With DFT-PBEsol, we obtain for MnPtCoGe in F-43m a volume of 13.2 Å³ per atom.

With DFT-HSE06, we obtain for MoPtGa in Cmmm (remark: doubtful: it relaxed to a cell whose proportions differ from the given one's by over 8%) a DOS within ~0.2 eV of E_F of 0.256 states/eV per atom.